Computed values

Formula & Symmetry & Functional & Remark & Alloy formation enthalpy from the I4̄2m parent compounds Sn₃GeO₈ and Ta₃GeO₈ [meV atom⁻¹] \\
\hline
tetragonal Sn₂TaGeO₈ & I4̄2m & PBE & doubtful: the cell and its end members may not have kept one structure & -29.76 \\